Simulation summary

At the PBEsol level, tetragonal Cd2 S1 Se1 (I4<sub>1</sub>/amd, no. 141) (-0.75% (001) biaxial strain) shows a mean atomic volume of 21 Å³/atom. According to PBEsol, orthorhombic Cu5 Mo1 (Cmmm, no. 65) (remark: without LO-TO splitting) has a highest Γ-point phonon frequency of 265 cm^-1.